Calculated properties

HSE06 run on MgPb₂S₂Se (space group I4/mmm) finished: photon energy at which the absorption coefficient reaches 10 μm⁻¹ = 2.325 eV, optical reflectivity at a wavelength of 589 nm = 33.67 %, n at 589 nm = 3.760, n at 193 nm = 1.634, k at 193 nm = 1.845
GW (G0W0@HSE06) run on Rb₂NaAlCl₆ (space group Fm-3m) finished: photon energy at which the absorption coefficient reaches 10 μm⁻¹ = 9.183 eV, optical reflectivity at a wavelength of 589 nm = 5.274 %, n at 589 nm = 1.596, k at 589 nm = 0.000, n at 193 nm = 1.727, k at 193 nm = 0.000
HSE06 run on CsKMgSe₂ (space group I-4m2) finished: photon energy at which the absorption coefficient reaches 10 μm⁻¹ = 3.501 eV, optical reflectivity at a wavelength of 589 nm = 13.18 %, n at 589 nm = 2.140, k at 589 nm = 0.000, n at 193 nm = 1.474, k at 193 nm = 1.519
HSE06 run on Rb₂TiF₆ (space group Fm-3m), at the lattice parameters of Cs₂TiF₆ finished: photon energy at which the absorption coefficient reaches 10 μm⁻¹ = 7.582 eV, optical reflectivity at a wavelength of 589 nm = 2.795 %, n at 589 nm = 1.401, k at 589 nm = 0.000, n at 193 nm = 1.561, k at 193 nm = 0.000
LAK run on RbKO (space group F-43m) finished: photon energy at which the absorption coefficient reaches 10 μm⁻¹ = 3.170 eV, optical reflectivity at a wavelength of 589 nm = 11.05 %, n at 589 nm = 1.996, k at 589 nm = 0.000, n at 193 nm = 1.756, k at 193 nm = 0.687
r2SCANh run on Sr₃Lu₂O₅Te (space group P4/mmm), at the lattice parameters of Sr₃Sc₂O₅Te finished: photon energy at which the absorption coefficient reaches 10 μm⁻¹ = 4.471 eV, optical reflectivity at a wavelength of 589 nm = 13.84 %, n at 589 nm = 2.185, k at 589 nm = 0.000, n at 193 nm = 2.454, k at 193 nm = 1.446
CAM-B3LYP run on ScCuO₂ (space group C2/m) finished: photon energy at which the absorption coefficient reaches 10 μm⁻¹ = 6.849 eV, optical reflectivity at a wavelength of 589 nm = 9.937 %, n at 589 nm = 1.921, k at 589 nm = 0.000, n at 193 nm = 2.429, k at 193 nm = 0.000
rMGGAC run on Cs₂HgTe₂ (space group I4/mmm) finished: photon energy at which the absorption coefficient reaches 10 μm⁻¹ = 3.381 eV, optical reflectivity at a wavelength of 589 nm = 11.52 %, n at 589 nm = 2.027, k at 589 nm = 0.000, n at 193 nm = 1.646, k at 193 nm = 1.146